Calculated properties

Calculations on intact adsorbed tBuNHNH2 on α-cristobalite SiO₂(101) surface with 4.9 single silanol groups per nm² (θ = 0.61 nm⁻²) with r2SCAN on r2SCAN+rVV10 geometries yield a ΔE_vac (adsorbate-covered minus adsorbate-free surface) of -0.79 eV.

With r2SCAN on r2SCAN+rVV10 geometries, we obtain for intact adsorbed TaCl5 on β-Si₃N₄(0001) surface with 6.0 F and 6.0 NH per nm² (θ = 0.67 nm⁻²) a ΔE_vac (adsorbate-covered minus adsorbate-free surface) of 0.11 eV.